Task: estimate the HSE result for In4P3As (R3m, No. 160) (remark: doubtful: it includes the strain energy of another functional's geometry).
Answer: ΔHf -0.34 eV per atom

Q: What does r²SCAN give for CoRuZrHf (F-43m, No. 216)?
A: The elastic-constant Debye temperature TD is 348.9 K.

Task: estimate the HSE result for NiPbBr6 (R-3).
Answer: ΔHf -0.50 eV per atom

Q: What does HSE06+D3(BJ) give for Y6SiC2I6 (C2/m, No. 12)?
A: The calculated band-gap energy is 1.00 eV.

Q: What does PBEsol+DMFT give for C40 chromium disilicide (P6222, No. 180)?
A: The maximum dynamically screened moment of a d shell in the paramagnetic state is 0.000 Bohr magnetons and the max. instantaneous d moment is 1.800 Bohr magnetons.

Q: What does r²SCAN+rVV10 give for V2MoCrN4 (P-6m2)?
A: The DOS within ~0.2 eV of EF is 0.471 states/eV per atom.

Q: What does r²SCAN give for In4RhLaSi2 (P4/mmm, No. 123)?
A: The crystal density is 7.077 g cm⁻³, the nearest-neighbor distance averaged over all atoms is 2.696 angstrom, the a-axis lattice constant is 4.550 angstrom, the unit-cell parameter c is 8.581 angstrom and the average distance from the In site to its 9 nearest neighbors is 2.995 angstrom.

Task: estimate the r²SCAN+D3(BJ) result for W4Te7S (Pm).
Answer: shortest W–neighbor distance in the first coordination shell 2.511 angstrom and maximum distance from W to its first-shell neighbors 2.909 angstrom

Q: What does HSE give for In2Sr6O (Fm-3m, No. 225)?
A: The mean atomic volume is 34.2 Å³/atom.

Q: What does r²SCAN give for ZnCdSi2O6 (P3m1, No. 156)?
A: The median of the optical transition energies is 9.380 eV.

Q: What does r²SCAN give for CrNb8 (I4/mmm, No. 139)?
A: The min. optical phonon freq. at Γ (imag. as negative) is 109.9 1/cm.

Q: What does GGA-PBEsol give for orthorhombic perovskite barium titanate (remark: doubtful)?
A: The reciprocal of the direction-averaged inverse hole effective mass is 1.197 m0.